Relaxed structures from a DFT study of these cases:
- a 2-atom Cu cluster on Si(111), with one H on each top Si atom
- a single Cu adatom on Si(111), with one H on each top Si atom
- a 3-atom Cu cluster on Si(111), with one H on each top Si atom
- a 4-atom Cu cluster on Si(111), with one H on each top Si atom
- a 5-atom Cu cluster on Si(111), with one H on each top Si atom
- a 6-atom Cu cluster on Si(111), with one H on each top Si atom

They can include metastable forms and reference structures, such as a clean host or a free molecule. Learned potentials proposed many of the starting structures, and made any amorphous part.

A slab (Cu3H18Si54, net moment 0.5 μB), relaxed in r2SCAN+rVV10 with the first 27 atoms held:
75
Lattice="11.531 0 0 -5.7655 9.9861 0 0 0 28.5" pbc="T T F"
H 1.922 1.11 2
H 5.766 1.11 2
H 9.609 1.11 2
H 0 4.438 2
H 3.844 4.438 2
H 7.687 4.438 2
H -1.922 7.767 2
H 1.922 7.767 2
H 5.766 7.767 2
Si 1.922 1.11 3.496
Si 5.766 1.11 3.496
Si 9.609 1.11 3.496
Si 0 4.438 3.496
Si 3.844 4.438 3.496
Si 7.687 4.438 3.496
Si -1.922 7.767 3.496
Si 1.922 7.767 3.496
Si 5.766 7.767 3.496
Si 0 0 4.28
Si 3.844 0 4.28
Si 7.687 0 4.28
Si -1.922 3.329 4.28
Si 1.922 3.329 4.28
Si 5.766 3.329 4.28
Si -3.844 6.657 4.28
Si 0 6.657 4.28
Si 3.844 6.657 4.28
Si 3.843 0.001 6.627
Si 7.687 0.004 6.624
Si 11.527 0.002 6.628
Si 5.767 3.328 6.624
Si 9.605 3.327 6.624
Si 1.919 3.362 6.641
Si 0.029 6.64 6.639
Si 3.814 6.643 6.641
Si 7.686 6.657 6.627
Si 0.004 2.228 7.389
Si 3.835 2.227 7.385
Si 7.686 2.22 7.411
Si -1.913 5.55 7.384
Si 5.755 5.551 7.385
Si -3.846 8.877 7.408
Si 0.002 8.868 7.384
Si 3.838 8.869 7.389
Si 1.921 5.548 7.578
Si 0.024 2.236 9.731
Si 3.817 2.23 9.726
Cu 1.924 4.089 9.682
Si -1.895 5.564 9.724
Si 5.743 5.564 9.726
Cu 0.665 6.273 9.678
Cu 3.187 6.276 9.683
Si -0.001 8.845 9.724
Si 3.84 8.846 9.731
Si 7.688 2.218 9.761
Si -3.847 8.878 9.759
Si 1.92 1.105 10.503
Si 5.758 1.101 10.495
Si 9.617 1.104 10.499
Si 7.69 4.448 10.495
Si -1.929 7.771 10.499
Si 5.768 7.77 10.503
Si 4.004 4.345 10.824
Si -0.154 4.351 10.832
Si 1.92 7.943 10.832
Si 1.923 5.546 11.776
H 5.725 1.08 11.989
H 9.643 1.089 11.994
H 1.924 1.159 11.998
H 7.692 4.487 11.989
H -1.875 7.74 11.994
H 5.722 7.739 11.998
H 4.517 4.049 12.192
H -0.678 4.076 12.2
H 1.895 8.536 12.2

A slab (Cu4H18Si54), relaxed in r2SCAN+rVV10 with the first 27 atoms held:
76
Lattice="11.531 0 0 -5.7655 9.9861 0 0 0 28.5" pbc="T T F"
H 1.922 1.11 2
H 5.766 1.11 2
H 9.609 1.11 2
H 0 4.438 2
H 3.844 4.438 2
H 7.687 4.438 2
H -1.922 7.767 2
H 1.922 7.767 2
H 5.766 7.767 2
Si 1.922 1.11 3.496
Si 5.766 1.11 3.496
Si 9.609 1.11 3.496
Si 0 4.438 3.496
Si 3.844 4.438 3.496
Si 7.687 4.438 3.496
Si -1.922 7.767 3.496
Si 1.922 7.767 3.496
Si 5.766 7.767 3.496
Si 0 0 4.28
Si 3.844 0 4.28
Si 7.687 0 4.28
Si -1.922 3.329 4.28
Si 1.922 3.329 4.28
Si 5.766 3.329 4.28
Si -3.844 6.657 4.28
Si 0 6.657 4.28
Si 3.844 6.657 4.28
Si 0.007 0 6.605
Si 7.659 0.001 6.622
Si 1.925 3.322 6.605
Si 5.77 3.333 6.639
Si 9.575 3.348 6.641
Si -0.015 6.681 6.622
Si 3.837 6.661 6.628
Si 7.686 6.651 6.639
Si -1.884 9.964 6.653
Si -0.017 2.228 7.336
Si 3.844 2.212 7.387
Si 1.899 5.542 7.373
Si 5.755 5.554 7.432
Si -3.837 8.88 7.387
Si 3.837 8.899 7.373
Si 7.672 2.206 7.47
Si -1.919 5.567 7.47
Si 0.039 8.854 7.544
Cu 1.628 7.936 9.198
Si -0.036 2.24 9.653
Si 3.771 2.269 9.716
Si 1.829 5.588 9.733
Si -3.923 8.914 9.716
Si 3.762 8.936 9.734
Si 5.717 5.576 9.79
Cu -0.469 9.147 9.846
Si 7.625 2.263 9.853
Si -1.991 5.579 9.853
Si 1.861 1.145 10.48
Si 3.759 4.493 10.518
Si 5.676 7.812 10.518
Si 9.634 1.169 10.565
Si -0.04 4.386 10.565
Si 7.633 4.469 10.619
Cu 0.005 6.842 10.747
Cu 1.763 9.889 10.748
Si 5.65 1.301 10.778
Si -2.145 7.77 10.779
Si 2.006 7.718 11.494
H 1.839 1.157 11.975
H 9.868 1.203 12.041
H 0.048 4.166 12.041
H 3.738 4.445 12.012
H 5.707 7.855 12.012
H 7.612 4.481 12.112
H 5.492 1.837 12.164
H -2.689 7.64 12.164
Si 0.061 8.839 12.256
H 3.035 7.125 12.379

A slab (Cu5H18Si54), relaxed in r2SCAN+rVV10 with the first 27 atoms held:
77
Lattice="11.531 0 0 -5.7655 9.9861 0 0 0 28.5" pbc="T T F"
H 1.922 1.11 2
H 5.766 1.11 2
H 9.609 1.11 2
H 0 4.438 2
H 3.844 4.438 2
H 7.687 4.438 2
H -1.922 7.767 2
H 1.922 7.767 2
H 5.766 7.767 2
Si 1.922 1.11 3.496
Si 5.766 1.11 3.496
Si 9.609 1.11 3.496
Si 0 4.438 3.496
Si 3.844 4.438 3.496
Si 7.687 4.438 3.496
Si -1.922 7.767 3.496
Si 1.922 7.767 3.496
Si 5.766 7.767 3.496
Si 0 0 4.28
Si 3.844 0 4.28
Si 7.687 0 4.28
Si -1.922 3.329 4.28
Si 1.922 3.329 4.28
Si 5.766 3.329 4.28
Si -3.844 6.657 4.28
Si 0 6.657 4.28
Si 3.844 6.657 4.28
Si 0.004 0 6.621
Si 3.848 0.001 6.639
Si 7.671 0.009 6.639
Si 1.919 3.33 6.633
Si 5.766 3.325 6.639
Si -1.931 3.357 6.622
Si -3.842 6.657 6.628
Si -0.028 6.651 6.621
Si 3.846 6.654 6.621
Si -0.017 2.224 7.407
Si 3.84 2.221 7.434
Si 7.699 2.236 7.442
Si 5.769 5.547 7.411
Si 1.91 5.56 7.407
Si -3.841 8.873 7.411
Si -0.009 8.857 7.443
Si 3.841 8.879 7.368
Si -1.941 5.559 7.48
Cu -0.311 4.619 9.026
Si 3.858 8.87 9.696
Si 3.833 2.225 9.791
Si 7.689 2.229 9.806
Si -0.062 2.259 9.767
Si 1.86 5.583 9.767
Si 5.741 5.556 9.755
Cu -2.346 5.791 9.766
Si -3.864 8.894 9.754
Si -0.008 8.867 9.806
Si 1.88 1.149 10.539
Si 9.603 1.062 10.533
Si 3.79 4.454 10.54
Si 1.962 7.798 10.534
Si 5.754 7.774 10.522
Si 5.761 1.111 10.558
Si 7.501 4.372 10.821
Si -1.961 7.963 10.824
Cu -1.689 3.693 11.002
Cu -0.197 6.282 10.997
Cu 0.792 3.983 11.101
H 9.629 0.962 12.026
H 1.878 1.086 12.032
H 3.843 4.487 12.033
H 2.063 7.825 12.027
H 5.716 7.796 12.016
H 5.761 1.111 12.053
H 6.851 4.06 12.134
H -2.015 8.686 12.133
Si -2.408 5.832 12.196
Si -0.424 4.692 12.815
H -0.49 4.738 14.305

A slab (Cu6H18Si54), relaxed in r2SCAN+rVV10 with the first 27 atoms held:
78
Lattice="11.531 0 0 -5.7655 9.9861 0 0 0 28.5" pbc="T T F"
H 1.922 1.11 2
H 5.766 1.11 2
H 9.609 1.11 2
H 0 4.438 2
H 3.844 4.438 2
H 7.687 4.438 2
H -1.922 7.767 2
H 1.922 7.767 2
H 5.766 7.767 2
Si 1.922 1.11 3.496
Si 5.766 1.11 3.496
Si 9.609 1.11 3.496
Si 0 4.438 3.496
Si 3.844 4.438 3.496
Si 7.687 4.438 3.496
Si -1.922 7.767 3.496
Si 1.922 7.767 3.496
Si 5.766 7.767 3.496
Si 0 0 4.28
Si 3.844 0 4.28
Si 7.687 0 4.28
Si -1.922 3.329 4.28
Si 1.922 3.329 4.28
Si 5.766 3.329 4.28
Si -3.844 6.657 4.28
Si 0 6.657 4.28
Si 3.844 6.657 4.28
Si 3.849 0 6.644
Si 1.913 3.326 6.636
Si 5.768 3.319 6.64
Si 9.613 3.312 6.629
Si -0.013 6.614 6.59
Si 3.854 6.649 6.615
Si 7.692 6.644 6.632
Si -5.738 9.968 6.616
Si 1.943 9.984 6.647
Si -0.006 2.19 7.415
Si 3.835 2.225 7.432
Si 5.767 5.54 7.414
Si 1.931 5.561 7.413
Si -3.821 8.855 7.431
Si 0.012 8.887 7.449
Si 3.871 8.866 7.385
Si 7.694 2.223 7.455
Si -1.966 5.502 7.493
Cu -0.62 7.003 8.864
Cu -0.332 4.579 9.185
Si 3.91 8.887 9.716
Si 7.68 2.23 9.821
Si -0.075 2.27 9.767
Si 3.775 2.27 9.788
Si 5.699 5.546 9.756
Si 1.793 5.655 9.781
Si -3.821 8.884 9.783
Cu -2.391 5.729 9.871
Si 0.061 8.992 9.906
Si 1.856 1.146 10.545
Si 3.719 4.496 10.542
Si 5.793 7.759 10.528
Si 9.598 1.071 10.553
Si 5.719 1.223 10.578
Si 2.018 7.86 10.582
Si 7.488 4.37 10.783
Si -1.917 7.931 10.866
Cu -1.657 3.652 11.129
Cu 0.883 3.93 11.169
Cu -0.176 6.195 11.174
H 9.621 0.948 12.045
H 1.876 1.09 12.039
H 3.8 4.511 12.035
H 5.749 7.772 12.022
H 5.72 1.19 12.072
H 6.894 4.131 12.136
H 2.147 7.867 12.072
H -1.993 8.626 12.191
Si -2.379 5.794 12.284
Si -0.402 4.618 12.895
H -0.455 4.678 14.382
